First-principles data

With an optimally tuned hybrid (PBE-based, with a spin-orbit correction), we obtain for BSe3W (P-3m1, #164) a calculated smallest vertical gap minus fundamental gap at the optimally tuned hybrid level of 0.26 eV. Calculations on Cd2Cu2GeS10Zn5 (Pmm2, #25) with an optimally tuned hybrid (PBE-based, with a spin-orbit correction) yield a calculated smallest vertical gap minus fundamental gap at the optimally tuned hybrid level of 0.00 eV. Calculations on CaLi2O2 (P-3m1, #164) with an optimally tuned hybrid (PBE-based) yield a calculated smallest vertical gap minus fundamental gap at the optimally tuned hybrid level of 0.19 eV, a tuned SR EXX fraction of 31.3 % and a WF spread Ω for the orbital used to tune the hybrid of 1.04 Å². With an optimally tuned hybrid (PBE-based, with a spin-orbit correction), we obtain for BaWS4 (I41/acd) a calculated smallest vertical gap minus fundamental gap at the optimally tuned hybrid level of 0.00 eV.